{"formula": "Ag-Co compound Ag8Co", "sg": "I4/mmm", "xc": "PBEsol", "remark": "not the ground state", "formation energy from the elements [eV atom⁻¹]": 0.2}
{"formula": "Mg-La-Ru compound MgLa3Ru", "sg": "Pm-3m", "xc": "r2SCAN", "formation energy from the elements [eV atom⁻¹]": -0.2}
{"formula": "lithium vanadium oxide (Li3VO4)", "sg": "I-42m", "xc": "r2SCAN", "formation energy from the elements [eV atom⁻¹]": -2.6}
{"formula": "La-Co-Au-In compound La12CoAuIn4", "sg": "P-62m", "xc": "r2SCAN", "formation energy from the elements [eV atom⁻¹]": -0.4}
{"formula": "C18H14O2Se2", "sg": "P-1", "xc": "rVV10", "formation energy from the elements [eV atom⁻¹]": -0.1}
{"formula": "vanadium molybdenum niobium selenide (VMo2NbSe8)", "sg": "P2/m", "xc": "r2SCAN", "formation energy from the elements [eV atom⁻¹]": -0.6}
{"formula": "rubidium thallium tantalum selenide (RbTl2TaSe4)", "sg": "I-42m", "xc": "RPA@r²SCAN", "remark": "doubtful: it includes the strain energy of another functional's geometry", "formation energy from the elements [eV atom⁻¹]": -0.9}
{"formula": "ordered Sn1.5Ge3.5C3", "sg": "R3m", "xc": "MACE-MPA-0 (machine-learned potential)", "formation energy from the elements [eV atom⁻¹]": 0.6}